[DFT (r2SCAN)] melt-quenched amorphous InGaZnO4 (quench rate 3 K/ps), H atom (of a hydroxyl; nearest O at 0.969 and 2.49 Å; its O has Ga at 1.87 Å (which has 4 O), Zn at 2.01 Å (4 O)) at interstitial H (charge -1; as a hydroxyl; nearest metals Ga at 2.4 Å, Zn at 2.5 Å, Zn at 2.9 Å, Zn at 2.9 Å and Ga at 3.1 Å) (remark: such values missed their lab check, which had only other elements; a learned potential made the glass; metals trap two of the electrons, and in HSE06 such forms are almost never as stable as charge +1): ²H quadrupole coupling constant C_Q = 0.291 MHz, asymmetry η_Q of the quadrupole coupling tensor = 0.06